Relaxed structures from a DFT study of O on Sb's site at the Al core of the 30° Shockley partial in AlSb (F-43m)

They can include metastable forms and reference structures, such as a clean host or a free molecule. Learned potentials proposed many of the starting structures, and made any amorphous part.

The defect in the perfect supercell (Al288OSb287, net moment 1 μB), relaxed in r2SCAN:
576
Lattice="22.7057 -21.4071 0 22.7057 21.4071 0 0 0 17.4789" pbc="T T T"
Sb 17.662 -15.171 -0.002
Al 20.184 -14.275 -0.001
Sb 12.617 -11.598 0
Sb 20.188 -11.597 0.002
Al 15.14 -10.703 0.001
Al 22.713 -10.704 0.003
Sb 15.139 -8.026 0.002
Sb 22.721 -8.028 0.005
Al 10.09 -7.133 0
Al 17.664 -7.133 0.003
Al 25.249 -7.137 0.009
Al 32.781 -7.126 0.047
Sb 10.089 -4.455 -0.001
Sb 17.66 -4.455 0.003
Sb 25.234 -4.462 0.012
Al 12.612 -3.56 0.001
Al 20.185 -3.568 0.006
Al 27.758 -3.573 0.016
Sb 12.612 -0.882 -0.002
Sb 20.184 -0.891 0.002
Sb 27.755 -0.898 0.011
Al 15.133 0.016 -0.001
Al 22.708 -0.002 0.007
Al 30.282 -0.021 0.008
Sb 22.708 2.674 0
Sb 30.28 2.659 0.004
Al 25.232 3.565 0.004
Al 32.8 3.559 0.002
Sb 32.8 6.237 0
Al 27.755 7.13 0
Al 35.322 7.132 0
Al 30.276 10.702 -0.001
Sb 30.265 -8.008 0.053
Sb 32.775 -4.461 0.052
Al 34.057 -10.67 2.143
Al 36.549 -7.146 2.142
Sb 13.842 6.325 2.118
Sb 18.834 13.384 2.117
Al 21.444 -17.84 2.183
Sb 21.45 -15.163 2.183
Sb 29.015 -15.154 2.183
Al 16.401 -14.275 2.184
Al 23.974 -14.269 2.183
Sb 16.403 -11.597 2.185
Sb 23.981 -11.593 2.185
Sb 31.539 -11.578 2.179
Al 11.355 -10.704 2.185
Al 18.926 -10.703 2.187
Al 26.507 -10.7 2.183
Sb 11.354 -8.026 2.186
Sb 18.928 -8.025 2.189
Sb 26.488 -8.025 2.208
Sb 34.028 -8.007 2.233
Al 13.878 -7.132 2.188
Al 21.455 -7.136 2.192
Al 29.005 -7.123 2.236
Sb 6.303 -4.456 2.181
Sb 13.875 -4.455 2.186
Sb 21.448 -4.46 2.192
Sb 29.003 -4.453 2.216
Sb 36.566 -4.471 2.178
Al 8.826 -3.559 2.182
Al 16.399 -3.561 2.188
Al 23.972 -3.571 2.198
Al 31.521 -3.566 2.235
Al 39.085 -3.576 2.18
Sb 1.252 -0.895 2.18
Sb 8.828 -0.88 2.181
Sb 16.397 -0.883 2.183
Sb 23.971 -0.895 2.193
Sb 31.534 -0.892 2.207
Sb 39.098 -0.9 2.182
Al 3.776 0.002 2.181
Al 11.35 0.02 2.179
Al 18.923 0.002 2.187
Al 26.494 -0.005 2.197
Al 34.062 -0.019 2.182
Al 41.62 -0.006 2.182
Sb 3.783 2.679 2.182
Sb 11.349 2.702 2.173
Sb 18.922 2.678 2.179
Sb 26.494 2.671 2.19
Sb 34.062 2.661 2.184
Sb 41.627 2.671 2.183
Al 6.306 3.577 2.183
Al 13.859 3.63 2.153
Al 21.447 3.566 2.185
Al 29.019 3.557 2.19
Al 36.583 3.558 2.182
Sb 21.446 6.243 2.177
Sb 29.017 6.235 2.186
Sb 36.584 6.237 2.183
Al 16.386 7.15 2.161
Al 23.97 7.133 2.182
Al 31.539 7.131 2.185
Al 8.829 7.157 2.181
Sb 16.384 9.822 2.154
Sb 23.966 9.81 2.176
Sb 31.538 9.809 2.184
Al 18.905 10.71 2.16
Al 26.49 10.699 2.181
Sb 26.483 13.377 2.178
Al 21.382 14.266 2.151
Al 29.007 14.273 2.182
Sb 21.421 16.941 2.172
Al 23.949 17.835 2.177
Sb 15.122 2.708 4.34
Sb 17.652 6.25 4.345
Al 12.61 7.153 4.346
Sb 12.609 9.826 4.327
Sb 20.175 9.816 4.344
Al 15.133 10.706 4.344
Sb 15.122 13.379 4.326
Sb 22.671 13.381 4.337
Al 17.643 14.268 4.345
Sb 22.705 -18.732 4.368
Al 25.228 -17.838 4.368
Sb 17.664 -15.164 4.369
Sb 25.231 -15.162 4.37
Al 20.188 -14.271 4.369
Al 27.753 -14.268 4.37
Sb 12.618 -11.597 4.37
Sb 20.191 -11.594 4.371
Sb 27.756 -11.593 4.373
Al 15.142 -10.702 4.371
Al 22.716 -10.704 4.372
Al 30.277 -10.7 4.371
Sb 15.144 -8.024 4.373
Sb 22.709 -8.028 4.384
Sb 30.268 -8.026 4.412
Al 10.088 -7.133 4.369
Al 17.67 -7.132 4.378
Al 25.23 -7.136 4.395
Al 32.781 -7.125 4.428
Sb 10.087 -4.455 4.368
Sb 17.662 -4.453 4.375
Sb 25.228 -4.461 4.39
Sb 32.794 -4.455 4.411
Sb 40.356 -4.464 4.361
Al 5.035 -3.568 4.365
Al 12.611 -3.558 4.368
Al 20.189 -3.569 4.379
Al 27.748 -3.566 4.401
Al 35.318 -3.572 4.37
Sb 5.039 -0.891 4.366
Sb 12.609 -0.879 4.364
Sb 20.186 -0.892 4.373
Sb 27.753 -0.892 4.389
Sb 35.321 -0.897 4.372
Sb 42.884 -0.894 4.367
Al 7.563 0.005 4.367
Al 15.129 0.025 4.357
Al 22.711 -0.004 4.38
Al 30.276 -0.002 4.394
Al 37.842 -0.004 4.369
Sb 7.566 2.681 4.367
Sb 22.709 2.673 4.372
Sb 30.278 2.672 4.382
Sb 37.845 2.673 4.369
Al 10.087 3.579 4.364
Al 17.655 3.575 4.358
Al 25.234 3.562 4.377
Al 32.803 3.558 4.371
Al 40.367 3.566 4.368
Sb 25.231 6.239 4.369
Sb 32.802 6.237 4.37
Sb 10.09 6.254 4.361
Al 20.177 7.14 4.354
Al 27.757 7.125 4.374
Al 35.325 7.133 4.369
Sb 27.753 9.804 4.367
Al 22.698 10.705 4.356
Al 30.275 10.701 4.368
Sb 30.269 13.379 4.368
Al 25.203 14.269 4.354
Sb 25.216 16.945 4.362
Al 20.172 17.837 4.363
Al 22.701 21.406 4.367
Al 36.579 -7.137 6.523
Al 39.102 -3.571 6.548
Sb 16.389 -0.872 6.548
Sb 11.349 2.683 6.549
Sb 18.917 2.679 6.545
Al 13.872 3.575 6.541
Sb 13.874 6.248 6.529
Sb 21.439 6.246 6.542
Al 8.831 7.139 6.549
Al 16.398 7.135 6.535
Al 23.965 7.136 6.549
Sb 16.402 9.809 6.522
Sb 23.963 9.813 6.542
Al 11.353 10.707 6.523
Al 18.922 10.703 6.534
Al 26.487 10.702 6.548
Sb 18.917 13.378 6.527
Sb 26.469 13.379 6.544
Al 21.437 14.27 6.539
Al 28.997 14.271 6.55
Sb 21.437 16.946 6.547
Al 21.445 -17.839 6.554
Sb 21.448 -15.162 6.556
Sb 29.014 -15.161 6.554
Al 16.404 -14.271 6.556
Al 23.971 -14.27 6.556
Sb 16.406 -11.594 6.556
Sb 23.974 -11.594 6.56
Sb 31.538 -11.594 6.552
Al 11.354 -10.704 6.555
Al 18.93 -10.701 6.559
Al 26.498 -10.703 6.562
Sb 11.352 -8.026 6.554
Sb 18.936 -8.023 6.566
Sb 26.497 -8.028 6.581
Sb 34.06 -8.028 6.602
Al 13.876 -7.131 6.556
Al 21.465 -7.136 6.579
Al 29.017 -7.136 6.601
Sb 6.297 -4.459 6.552
Sb 13.872 -4.452 6.555
Sb 21.451 -4.46 6.568
Sb 29.017 -4.462 6.584
Sb 36.581 -4.463 6.552
Al 8.822 -3.566 6.553
Al 16.394 -3.553 6.555
Al 23.976 -3.573 6.579
Al 31.538 -3.572 6.6
Sb 1.257 -0.893 6.552
Sb 8.824 -0.889 6.553
Sb 23.973 -0.896 6.569
Sb 31.54 -0.898 6.58
Sb 39.104 -0.895 6.553
Al 3.78 0.001 6.553
Al 11.347 0.007 6.552
Al 18.919 0.003 6.554
Al 26.498 -0.007 6.578
Al 34.063 -0.007 6.561
Al 41.625 -0.001 6.553
Sb 3.783 2.677 6.554
Sb 26.495 2.669 6.566
Sb 34.063 2.67 6.559
Sb 41.628 2.675 6.554
Al 29.023 3.548 6.576
Al 6.305 3.571 6.553
Al 21.442 3.57 6.551
Al 36.585 3.565 6.556
Sb 29.019 6.229 6.563
Sb 36.586 6.242 6.555
Al 31.54 7.128 6.556
Sb 31.537 9.807 6.554
Al 23.96 17.838 6.55
Sb 22.706 -18.731 8.739
Al 25.229 -17.837 8.74
Sb 17.666 -15.163 8.741
Sb 25.232 -15.161 8.741
Al 20.19 -14.269 8.743
Al 27.755 -14.269 8.74
Sb 12.617 -11.598 8.74
Sb 20.193 -11.591 8.744
Sb 27.761 -11.594 8.745
Al 15.14 -10.703 8.741
Al 22.719 -10.7 8.749
Al 30.287 -10.708 8.747
Sb 15.138 -8.025 8.741
Al 10.085 -7.133 8.738
Al 17.662 -7.13 8.745
Sb 10.086 -4.455 8.739
Sb 17.657 -4.451 8.741
Sb 40.363 -4.463 8.732
Al 5.036 -3.568 8.739
Al 12.609 -3.56 8.74
Al 20.183 -3.565 8.748
Al 35.33 -3.578 8.746
Sb 5.04 -0.891 8.739
Sb 12.608 -0.882 8.74
Sb 20.18 -0.889 8.741
Sb 35.324 -0.902 8.745
Sb 42.886 -0.893 8.737
Al -0.003 0 8.738
Al 7.563 0.003 8.739
Al 15.13 0.016 8.74
Al 22.705 0 8.747
Al 37.844 -0.004 8.74
Sb 7.566 2.679 8.738
Sb 15.128 2.695 8.737
Sb 22.704 2.677 8.738
Sb 37.846 2.672 8.741
Al 10.088 3.574 8.736
Al 17.658 3.568 8.731
Al 25.229 3.566 8.745
Al 32.801 3.555 8.747
Al 40.368 3.567 8.74
Sb 10.092 6.248 8.733
Sb 17.66 6.241 8.721
Sb 25.227 6.243 8.736
Sb 32.8 6.234 8.742
Al 12.617 7.132 8.718
Al 20.182 7.136 8.729
Al 27.753 7.132 8.741
Al 35.323 7.13 8.742
Sb 12.627 9.801 8.691
Sb 20.185 9.812 8.72
Sb 27.75 9.81 8.736
Al 15.147 10.697 8.706
Al 22.706 10.704 8.729
Al 30.273 10.702 8.737
Sb 15.152 13.37 8.69
Sb 22.686 13.38 8.735
Sb 30.265 13.38 8.735
Al 17.665 14.269 8.717
Al 25.213 14.27 8.737
Sb 25.218 16.946 8.738
Al 20.178 17.838 8.734
Sb 22.743 -8.024 8.766
Sb 30.292 -8.034 8.782
Al 25.281 -7.14 8.792
Al 32.806 -7.142 8.805
Sb 25.246 -4.465 8.766
Sb 32.81 -4.474 8.781
Al 27.773 -3.583 8.779
Sb 27.763 -0.907 8.765
Al 30.297 -0.048 8.791
Sb 30.286 2.639 8.764
Al 21.447 -17.838 10.926
Sb 21.454 -15.161 10.927
Sb 29.019 -15.157 10.924
Al 16.4 -14.276 10.926
Al 23.979 -14.266 10.929
Sb 16.402 -11.598 10.926
Sb 23.986 -11.589 10.932
Sb 31.553 -11.586 10.929
Al 11.353 -10.704 10.924
Al 18.925 -10.702 10.928
Al 26.513 -10.696 10.937
Sb 11.35 -8.026 10.923
Sb 18.928 -8.024 10.929
Al 36.605 -7.159 10.874
Al 13.874 -7.132 10.926
Al 21.455 -7.136 10.936
Sb 6.302 -4.456 10.924
Sb 13.872 -4.454 10.925
Sb 21.448 -4.459 10.933
Sb 36.579 -4.479 10.928
Al 8.825 -3.561 10.925
Al 16.395 -3.559 10.927
Al 23.972 -3.569 10.941
Al 39.094 -3.577 10.916
Sb 1.254 -0.893 10.925
Sb 8.826 -0.883 10.926
Sb 16.393 -0.881 10.925
Sb 23.968 -0.893 10.933
Sb 39.102 -0.901 10.923
Al 3.778 0.002 10.925
Al 11.349 0.015 10.926
Al 18.919 0.003 10.926
Al 26.493 -0.006 10.94
Al 34.06 -0.025 10.935
Al 41.623 -0.004 10.922
Sb 3.784 2.679 10.925
Sb 11.349 2.695 10.926
Sb 18.919 2.679 10.92
Sb 26.492 2.671 10.93
Sb 34.06 2.655 10.93
Sb 41.629 2.673 10.925
Al 6.307 3.575 10.923
Al 13.868 3.597 10.926
Al 21.443 3.568 10.923
Al 29.018 3.557 10.933
Al 36.582 3.554 10.928
Sb 21.444 6.244 10.916
Sb 29.015 6.235 10.925
Sb 36.584 6.233 10.926
Sb 13.866 6.28 10.927
Al 8.834 7.15 10.917
Al 16.402 7.13 10.907
Al 23.967 7.136 10.921
Al 31.537 7.131 10.925
Sb 16.416 9.799 10.882
Sb 23.965 9.812 10.917
Sb 31.536 9.809 10.922
Al 11.383 10.69 10.874
Al 18.929 10.702 10.906
Al 26.489 10.702 10.921
Sb 18.886 13.376 10.925
Sb 26.48 13.38 10.921
Al 21.416 14.268 10.924
Al 29.005 14.273 10.923
Sb 21.427 16.944 10.925
Al 23.954 17.837 10.924
Sb 34.096 -8.054 10.979
Sb 26.585 -8.023 10.98
Al 29.148 -7.15 11.032
Sb 29.043 -4.481 10.97
Al 31.594 -3.691 11.032
Sb 31.564 -0.984 10.979
Sb 22.707 -18.732 13.111
Al 25.232 -17.833 13.111
Sb 17.662 -15.172 13.111
Sb 25.243 -15.156 13.113
Al 20.185 -14.274 13.111
Al 27.769 -14.257 13.114
Sb 12.616 -11.598 13.109
Sb 20.189 -11.596 13.112
Sb 27.775 -11.585 13.118
Al 15.139 -10.703 13.11
Al 22.714 -10.703 13.114
Al 30.297 -10.687 13.126
Sb 15.138 -8.026 13.11
Sb 22.723 -8.027 13.118
Al 10.088 -7.133 13.109
Al 17.663 -7.132 13.113
Al 25.252 -7.139 13.127
Sb 10.088 -4.455 13.109
Sb 17.659 -4.455 13.112
Sb 25.236 -4.463 13.125
Sb 40.336 -4.475 13.108
Al 5.04 -3.562 13.109
Al 12.611 -3.56 13.11
Al 20.184 -3.567 13.116
Al 27.762 -3.576 13.137
Al 35.312 -3.597 13.125
Sb 5.044 -0.884 13.109
Sb 12.611 -0.882 13.109
Sb 20.182 -0.89 13.112
Sb 27.757 -0.9 13.124
Sb 35.318 -0.92 13.117
Sb 42.877 -0.901 13.11
Al 7.567 0.015 13.111
Al 15.132 0.016 13.11
Al 22.706 0 13.116
Al 30.285 -0.023 13.125
Al 37.836 -0.024 13.113
Al 45.402 -0.002 13.111
Sb 7.572 2.695 13.11
Sb 15.131 2.696 13.107
Sb 22.706 2.676 13.109
Sb 30.28 2.657 13.116
Sb 37.842 2.656 13.112
Al 10.091 3.596 13.112
Al 17.659 3.572 13.105
Al 25.23 3.565 13.113
Al 32.8 3.558 13.112
Al 40.362 3.557 13.111
Sb 17.66 6.247 13.098
Sb 25.23 6.242 13.107
Sb 32.799 6.236 13.109
Sb 10.095 6.28 13.109
Al 20.184 7.136 13.101
Al 27.754 7.131 13.11
Al 35.322 7.131 13.109
Al 12.604 7.189 13.119
Sb 20.181 9.811 13.097
Sb 27.752 9.808 13.106
Sb 12.618 9.88 13.094
Al 15.157 10.69 13.053
Al 22.703 10.703 13.103
Al 30.274 10.702 13.108
Sb 15.075 13.354 13.093
Sb 22.688 13.379 13.105
Sb 30.27 13.38 13.107
Al 17.608 14.264 13.117
Al 25.215 14.272 13.107
Sb 25.221 16.949 13.108
Al 20.159 17.831 13.111
Sb 30.509 -8.031 13.232
Sb 32.879 -4.681 13.231
Al 33.215 -7.431 13.448
O 34.432 -8.291 14.65
Al 34.171 -10.135 15.097
Al 36.084 -7.431 15.095
Al 21.429 -17.858 15.293
Sb 21.442 -15.176 15.294
Sb 29.08 -15.083 15.293
Al 16.4 -14.275 15.294
Al 23.967 -14.276 15.295
Sb 16.402 -11.597 15.295
Sb 23.975 -11.598 15.298
Sb 31.698 -11.392 15.281
Al 11.354 -10.704 15.294
Al 18.925 -10.703 15.296
Al 26.5 -10.702 15.298
Sb 11.352 -8.026 15.294
Sb 18.928 -8.026 15.297
Sb 26.525 -8.028 15.304
Al 13.876 -7.132 15.295
Al 21.454 -7.136 15.301
Al 29.06 -7.148 15.316
Sb 36.445 -4.681 15.28
Sb 6.303 -4.456 15.293
Sb 13.874 -4.454 15.295
Sb 21.447 -4.46 15.301
Sb 29.026 -4.472 15.316
Al 38.993 -3.691 15.287
Al 8.826 -3.561 15.294
Al 16.397 -3.56 15.297
Al 23.971 -3.57 15.306
Al 31.561 -3.612 15.315
Sb 39.052 -0.984 15.292
Sb 1.265 -0.883 15.293
Sb 8.828 -0.882 15.293
Sb 16.395 -0.881 15.294
Sb 23.969 -0.894 15.301
Sb 31.546 -0.928 15.303
Al 41.581 -0.05 15.292
Al 3.791 0.023 15.293
Al 11.35 0.014 15.293
Al 18.921 0.003 15.296
Al 26.493 -0.005 15.305
Al 34.059 -0.016 15.297
Sb 41.609 2.638 15.293
Sb 3.81 2.707 15.293
Sb 11.352 2.694 15.291
Sb 18.921 2.679 15.29
Sb 26.492 2.672 15.298
Sb 34.06 2.663 15.296
Al 6.336 3.629 15.293
Al 13.869 3.597 15.291
Al 21.445 3.568 15.294
Al 29.018 3.556 15.299
Al 36.581 3.558 15.294
Sb 21.445 6.244 15.287
Sb 29.016 6.235 15.294
Sb 36.583 6.236 15.294
Sb 13.871 6.281 15.285
Al 16.401 7.15 15.279
Al 23.969 7.134 15.291
Al 31.538 7.131 15.294
Al 8.908 7.282 15.289
Sb 16.387 9.821 15.272
Sb 23.967 9.81 15.287
Sb 31.537 9.809 15.293
Al 18.911 10.699 15.278
Al 26.49 10.702 15.291
Sb 18.889 13.374 15.284
Sb 26.482 13.379 15.291
Al 21.419 14.271 15.289
Al 29.007 14.273 15.293
Sb 21.433 16.947 15.29
Al 23.96 17.845 15.291
Sb 12.546 10.017 17.325
Sb 14.922 13.376 17.324
Al 12.577 7.283 17.403
Al 17.51 14.257 17.401
Sb 22.705 -18.735 17.476
Al 25.23 -17.834 17.475
Sb 25.241 -15.158 17.476
Al 27.765 -14.255 17.473
Sb 27.781 -11.582 17.474
Al 30.305 -10.672 17.464
Sb 40.322 -4.481 17.465
Al 5.04 -3.561 17.476
Al 35.3 -3.61 17.463
Sb 5.046 -0.882 17.476
Sb 35.317 -0.927 17.473
Sb 42.871 -0.907 17.474
Al 7.568 0.019 17.475
Al 37.832 -0.023 17.473
Al 45.398 -0.005 17.474
Sb 7.575 2.701 17.475
Sb 15.133 2.696 17.471
Sb 37.841 2.657 17.476
Al 10.094 3.607 17.468
Al 17.66 3.575 17.473
Al 40.362 3.557 17.476
Sb 17.658 6.25 17.465
Sb 25.231 6.241 17.477
Sb 10.096 6.294 17.467
Al 20.183 7.137 17.471
Sb 20.178 9.812 17.464
Sb 27.753 9.808 17.476
Al 15.114 10.721 17.456
Al 22.701 10.702 17.47
Sb 22.688 13.378 17.469
Sb 30.272 13.38 17.477
Al 25.216 14.271 17.474
Sb 25.222 16.949 17.475
Al 20.15 17.824 17.466
